Calculated properties

With r2SCAN, we obtain for an In atom (bonded to 5 O; to 6 O without the defect; 2.22 Å from the defect) at an O vacancy (charge +2; the missing O was bonded to 1 In, 1 Ga and 2 Zn; nearest metals In at 2.2 Å, Ga at 2.4 Å, Zn at 2.4 Å, Zn at 2.5 Å and In at 3.6 Å) in a-InGaZnO₄ (cooling rate 270 K/ps) (remark: not checked against measurements; a learned potential made the glass; without the cell's charged background, about 0.2 eV higher per unit of positive charge; with the core hole its sign may differ) an initial-state In 1s binding-energy shift (relative to its element's mean in the defect-free film) of 0.08 eV and an initial-state In 1s binding-energy shift (relative to the same atom without the defect) of 0.21 eV.